HSE06 (relaxed in HSE06) predicts that the N dopant at the O site of amorphous In-Ga-O with cation ratio In:Ga = 1:5 (averaged over sites) (remark: a learned potential made the glass; not checked against measurements, and a related check on crystals missed) has a transition level ε(+/0) measured down from the CBM of 1.30 eV, a transition level ε(0/-) measured down from the CBM of 1.17 eV, a transition level ε(+/-) measured from the VBM of 1.95 eV, a transition level ε(+/0) measured from the VBM of 1.88 eV and a transition level ε(0/-) measured from the VBM of 2.01 eV.
DD-PBE0 predicts that O interstitial in amorphous In-Ga-Zn-O (In:Ga:Zn = 4:2:3) (at a site where it rests at charge 0 as a peroxide ion, with O bonded to In at 2.12 Å, In at 2.20 Å, In at 2.55 Å, and O bonded to Zn at 1.94 Å, In at 2.18 Å, Ga at 2.23 Å) (remark: a learned potential made the glass; not checked against measurements, and a related check on crystals missed; a single hole may be bound too weakly; one site in one model; includes a lasting rearrangement of the glass) has a transition level ε(0/-) measured down from the CBM of 0.84 eV.